First-principles data

DFT (r2SCAN) run on PdNi₂CoIn₂ (Cmmm) finished: net magnetic moment μ = 0.51 μB/atom
LAK run on VCuCd₂ (P4/mmm) finished: net magnetic moment μ = 0.00 μB/atom